First-principles data

## fluorinated (-111) surface of monoclinic HfO2 with 18.3 F atoms per nm², ligand transfer F* + SiBr4 → Br* + SiFBr3, which hands Br to a top Hf atom (originally bonded to 5 F and 3 O), A = 1.31 nm² per surface cell
r2SCAN+rVV10 results
remark: the product has a lower form; the starting site has a lower form; the surface is metastable, as it has a lower form
ΔZPE of reaction (separated reactants → separated products): 0.01 eV

## Pd(111) + 1.0 Br nm⁻² (terrace), etch step *Pd + *Br → PdBr(g) (the Pd is an adatom, and takes Br from the terrace), A = 1.05 nm² per surface cell
r2SCAN+rVV10 results
remark: r2SCAN+rVV10's magnetism here may be an artefact; the open-shell product is less sure
zero-point energy correction to the reaction energy, products separated: -0.03 eV

## dimerized Si0.5Ge0.5(100)-(2×1) with all dimer atoms singly capped by hydrogen, etch step H(g) → H (on the site's neighbour Ge), with the surface's Ge-Ge parted (the first reaction of H• near the Ge-Ge back bond of (*Ge)(*Si)(*SiH)GeH), near the site: one Ge that starts bonded to Si at 2.38, Ge at 2.44, Ge at 2.44 and Ge at 2.46 Å, 1.22 nm² cell
r2SCAN+rVV10 results
remark: one random arrangement of the alloy
ΔE_ZPE for forming the product from the separated reactants: 0.18 eV

## β-Si3N4(0001) bearing 6.0 NH2 groups and 6.0 NH groups per nm², reaction N-SiH2(NHtBu)* + NH2 → N-SiH(NH2)(NHtBu)* + H (ligand's substitution by a radical; following N-H* + SiH2(NHtBu)2 → N-SiH2(NHtBu)* + tBuNH2; the grafted Si is bonded to one NH of the surface), lateral cell area of 1.50 nm²
r2SCAN+rVV10 results
ΔZPE of reaction (separated reactants → separated products): -0.01 eV

## Ta(110) + 0.8 Cl nm⁻² (terrace), etch step *TaCl + *Cl → TaCl2(g) (the Ta is an adatom, and takes Cl from the terrace), A = 1.23 nm² per surface cell
r2SCAN+rVV10 results
remark: the open-shell product is less sure
zero-point energy correction to the reaction energy, products separated: -0.04 eV

## (101) surface of α-cristobalite SiO2 with 4.9 Q³ silanols per nm², reaction O-InMe2* + OH → O-InMe(OH)* + Me (ligand's substitution by a radical; following O-H* + InMe3 → O-InMe2* + CH4; the grafted In is bonded to one O and one OH of the surface), lateral cell size 1.63 nm²
r2SCAN+rVV10 results
ΔZPE (separated reactants → separated products): -0.04 eV

## bare GaP(110), etch step *PH2 + *PH → *P + PH3(g) (PH3 forming from PH2 and a neighbouring PH; once the site has reacted with 3 HF), 1.25 nm² cell
r2SCAN+rVV10 results
remark: the initial surface may have a lower form; the product's form varies between like surfaces
zero-point energy correction to ΔE_rxn, products separated: -0.08 eV

## GeO2 with an amorphous structure, reaction Ge-O + HCl → Ge-Cl + H-O of one molecule with one Ge-O bond, for one representative 1.74 Å Ge–O bond, attacked Ge coordinated by 4 O, leaving O by 2 Ge, Ge–O–Ge angle 126°
r2SCAN+rVV10 results
remark: a learned potential made the glass; the attacked bond doesn't fully break
ZPVE contribution to the reaction energy ΔEr (w.r.t. the gas-phase reactant and guest-free glass): 0.14 eV

## Si(100)-(2×1), with one H on each dimer atom, etch step (*Si)2(*SiH)SiCl + Cl2(g) → (*Si)(*SiH)SiCl2 + *SiCl (Cl2 breaking the Si-Si back bond), 1.18 nm² cell
r2SCAN+rVV10 results
reaction ZPE change, ΔZPE_rxn (product minus separated reactants): 0.03 eV

## bilayer-stepped 4H-SiC(0001), otherwise H-saturated, reaction CH3* + H* → CH2* + H2(g) (elimination from an adsorbed fragment; the group's H leaves with the other site's H) at two neighbouring atoms of a step's edge (C-CH3 and C-H), lateral cell area of 2.62 nm²
r2SCAN+rVV10 results
zero-point vibrational energy (ZPVE) correction to the reaction energy for forming the separated products: -0.36 eV

## a-SiO_x with x = 1.5 (simulation cell: Si44O66), reaction Si-O + NH3 → Si-NH2 + H-O of one molecule with one Si-O bond, one typical site, bond length 1.62 Å, attacked Si bound to 3 O and 1 Si, leaving O bound to 2 Si with a bond angle of 150°
r2SCAN+rVV10 results
remark: the glass is a bond-switching model; other bonds change too
ZPVE contribution to the reaction energy ΔEr (w.r.t. the gas-phase reactant and guest-free glass): 0.14 eV

## amorphous Si2N2O surface bearing 1.7 NH2 groups, 3.4 OH groups and 3.4 NH groups per square nanometer, etch step (*NH)2(*O)Si(OH) + HF(g) + HF(g) → (*NH)2(*O)SiF + HF(g) + H2O(g) (HF replacing OH, with a second HF as the proton's relay), Si center, neighbors before reaction O (1.62 Å), O (1.66 Å), N (1.70 Å) and N (1.73 Å), scission of the 1.62 Å bond, 1.18 nm² cell
r2SCAN+rVV10 results
remark: its edge-sharing tetrahedra may be unusually reactive; one patch of a glass that a learned potential made; one site of one small amorphous model; the surface is metastable, as it has a lower form
ΔZPE of reaction (isolated reactants to isolated products): 0.01 eV